Compound & Symmetry & Case & Theory & Unit-cell parameter a [Å] & Cell length c [Å] & Volumetric mass density [g/cm3] & Average nearest-neighbor distance [Å] & Mean Si-site bond distance (CN = 6) [Å] \\
\hline
NiLa₂SiO₆ & P4/mmm, no. 123 & at a pressure of 6 GPa & DFT (PBEsol) & 3.704 & 7.644 & 7.293 & 1.954 & 1.802 \\